DFT results

Compound & Space group & Theory & Polycrystalline shear modulus G [GPa] & Isotropic Young's modulus [GPa] & Isotropic Poisson's ratio & Elastic stiffness coefficient c$_{11}$ [GPa] & Elastic stiffness coefficient c$_{12}$ [GPa] & Elastic stiffness coefficient c$_{13}$ [GPa] \\
\hline
PbFeO(BO$_3$) & Pnma, orthorhombic & r2SCAN & 35.3 & 90.3 & 0.280 & 60.3 & 39.7 & 68.0 \\